Simulation summary

Ga2In3N5 [C2/m]
functional: DFT-PBEsol
formation energy per atom: 0.06 eV atom⁻¹

Ba2GaSbO6 [Fm-3m]
functional: DFT-HSE06
formation energy per atom: -2.28 eV atom⁻¹

TiCo3 [Fm-3m]
functional: DFT (LDA)
formation energy per atom: -0.16 eV atom⁻¹

Mo5Ag3 [Cmm2]
functional: MS0
remark: doubtful: it includes the strain energy of another functional's geometry
formation energy per atom: 0.27 eV atom⁻¹

HfNb<sub>2</sub>Cr<sub>2</sub>N<sub>5</sub> [Imm2, no. 44]
functional: DFT-PBEsol
formation energy per atom: -1.02 eV atom⁻¹

Cs<sub>2</sub>SnCl<sub>5</sub>Br [I4mm, no. 107]
functional: DFT-r2SCAN
formation energy per atom: -1.75 eV atom⁻¹

SrPt<sub>3</sub>B [P4mm, no. 99]
functional: RPA@r2SCAN
formation energy per atom: -0.62 eV atom⁻¹

Cu<sub>4</sub>MnSi<sub>2</sub>S<sub>7</sub> [C2, no. 5]
functional: DFT-r2SCAN
formation energy per atom: -0.67 eV atom⁻¹

Nb<sub>3</sub>WTi<sub>2</sub>C<sub>6</sub> [P-3m1, no. 164]
functional: MS1
remark: doubtful: it includes the strain energy of another functional's geometry
formation energy per atom: -0.52 eV atom⁻¹

AsOF [P2<sub>1</sub>, no. 4]
functional: HSE06+D3(BJ)
formation energy per atom: -1.63 eV atom⁻¹

Co<sub>2</sub>IrNi<sub>3</sub>Ga<sub>2</sub> [P-4m2, no. 115]
functional: DFT (LDA)
formation energy per atom: -0.21 eV atom⁻¹

HfIr<sub>2</sub>Cu [P4/mmm, no. 123]
functional: RPA@r2SCAN
formation energy per atom: -0.61 eV atom⁻¹

Lu<sub>2</sub>NiZnO<sub>6</sub> [C2/m, no. 12]
functional: DFT-PBEsol
formation energy per atom: -2.27 eV atom⁻¹

Rb2NbBr4I2 [I4/mmm]
functional: PET-OMat-S (machine-learned potential)
formation energy per atom: -1.32 eV atom⁻¹

Sc<sub>2</sub>O<sub>3</sub> [R-3, no. 148]
functional: AM05
remark: doubtful: it includes the strain energy of another functional's geometry
formation energy per atom: -3.46 eV atom⁻¹
experiment: Sc2O3 (Ia-3): formation enthalpy -1908 kJ/mol

C5H7Br2N5 [Pnma]
functional: r2SCAN+D3(BJ)
formation energy per atom: -0.26 eV atom⁻¹